{"compound": "Cs2HgF4", "space_group": "I4/mmm", "method": "HSE06", "magnetic moment per atom [Bohr magnetons per atom]": 0.00}
{"compound": "TaTe4", "space_group": "P4/mcc", "method": "r²SCAN", "magnetic moment per atom [Bohr magnetons per atom]": 0.00}
{"compound": "K2MnO4", "space_group": "Cmcm", "method": "r2SCAN+U", "remark": "the magnetic order is undecided", "magnetic moment per atom [Bohr magnetons per atom]": 0.14}
{"compound": "LuAgSe2", "space_group": "R3m", "method": "r²SCAN", "magnetic moment per atom [Bohr magnetons per atom]": 0.00}
{"compound": "Gd2MnCl", "space_group": "P63/mmc", "method": "GGA-PBE", "magnetic moment per atom [Bohr magnetons per atom]": 3.83}
{"compound": "LiLaSiO4", "space_group": "Cc", "method": "r²SCAN", "magnetic moment per atom [Bohr magnetons per atom]": 0.00}
{"compound": "LuYBr6", "space_group": "R-3", "method": "r2SCAN+rVV10", "magnetic moment per atom [Bohr magnetons per atom]": 0.00}
{"compound": "NbSnSb", "space_group": "Fmmm", "method": "r²SCAN", "magnetic moment per atom [Bohr magnetons per atom]": 0.00}
{"compound": "LaPt2BeSi", "space_group": "P4/nmm", "method": "GGA-PBE", "magnetic moment per atom [Bohr magnetons per atom]": 0.00}
{"compound": "Li6SmRh", "space_group": "P4mm", "method": "r²SCAN", "remark": "4f moments left out", "magnetic moment per atom [Bohr magnetons per atom]": 0.00}
{"compound": "Cs2CaBr4", "space_group": "P4/mmm", "method": "r2SCAN+rVV10", "magnetic moment per atom [Bohr magnetons per atom]": 0.00}
{"compound": "LiV2F6", "space_group": "P321", "method": "r2SCAN+U", "magnetic moment per atom [Bohr magnetons per atom]": 0.56}
{"compound": "CrV2O5", "space_group": "Cc", "method": "r2SCAN+U", "magnetic moment per atom [Bohr magnetons per atom]": 0.00}
{"compound": "NaCuTe", "space_group": "P-43m", "method": "r²SCAN", "magnetic moment per atom [Bohr magnetons per atom]": 0.00}
{"compound": "Ni3Sb2S2", "space_group": "C2/m", "method": "r2SCAN+rVV10", "magnetic moment per atom [Bohr magnetons per atom]": 0.00}
{"compound": "B2O3", "space_group": "Cc", "method": "HSE06", "magnetic moment per atom [Bohr magnetons per atom]": 0.00}